First-principles data

| compound | space group | case | experiment | functional | remark | formation energy per atom [eV/atom] |
|---|---|---|---|---|---|---|
| Ca1 Hf1 Rb2 Se4 | #12 | - | - | DFT (PBEsol) | - | -1.5 |
| O3 Pa2 S1 | #224 | - | - | DFT (PBEsol) | - | -2.7 |
| Ge1 Pt2 Si1 Zr2 | #160 | - | - | DFT (PBEsol) | doubtful: it includes the strain energy of another functional's geometry | -1.0 |
| Br4 Cd1 Fe1 | #12 | - | - | r2SCAN+rVV10 | doubtful: it includes the strain energy of another functional's geometry | -1.1 |
| Ga4 N6 Sc1 Y1 | #8 | - | - | SevenNet-l3i5 (machine-learned potential) | - | -0.8 |
| Be3 Cu1 | #12 | - | - | PET-OMAD-S (machine-learned potential) | - | -0.1 |
| Hf2ZrS4Se2 | C2/m | - | - | PET-OMAD-S+D3(BJ) (machine-learned potential) | - | -1.6 |
| ordered Na0.5K0.5Cl | #63 | - | - | DFT-LDA | doubtful: it includes the strain energy of another functional's geometry | -1.9 |
| Bi1 I6 Sb1 | #146 | - | - | r2SCAN+D3(BJ) | doubtful: it includes the strain energy of another functional's geometry | -0.7 |
| 3R-WS2 | R3m | - | WS2 (P63/mmc): formation enthalpy = -62 kcal/mol, or -0.896 eV/atom (298 K) | DFT (r2SCAN) | doubtful: it includes the strain energy of another functional's geometry | -0.9 |
| Bi4 S1 Sb4 Se6 Te5 | #6 | - | - | PBE+D3(BJ) | - | -0.3 |
| ordered InTe0.5Se0.5 | #160 | isolated sheet, 1L nanosheet | - | PBE+D3(BJ) | - | -0.3 |
| collapsed tetragonal Ca122 | - | - | - | DFT-LDA | - | -0.6 |
| diindium pentatelluride (In2Te5) | #87 | - | In2Te5 (phase not stated): formation enthalpy = -175.3 kJ/mol (298.15 K) | DFT (r2SCAN) | doubtful: it includes the strain energy of another functional's geometry | -0.3 |
| Mo1 Pt1 | #51 | - | - | DFT (PBE) | - | -0.3 |
| Ge3 Si2 Sn1 | #44 | - | - | DFT (PBEsol) | - | 0.0 |
| Al1 In1 O6 Sc2 | #146 | - | - | DFT (PBE) | - | -2.9 |
| Cd2 Cl8 Mg1 Zn1 | - | isolated sheet | - | DFT-LDA | doubtful: it includes the strain energy of another functional's geometry | -1.4 |
| Mg3 Se5 Te1 Zn3 | #157 | - | - | DFT (PBEsol) | - | -0.9 |
| SiGeN2O | P21 | - | - | DFT-LDA | - | -1.4 |
| Ba1 Ca1 Ga4 P4 | #164 | - | - | PET-MAD-S 1.6 (machine-learned potential) | - | -0.8 |
| VMoPt4 | C2/m | - | - | MACE-MPA-0 (machine-learned potential) | - | -0.5 |
| Al2 Hf2 Ni1 Ti3 Zr1 | #6 | - | - | DFT-LDA | - | -0.3 |
| Ge1 Hf1 Rh1 | #189 | - | - | DFT (PBE) | - | -0.9 |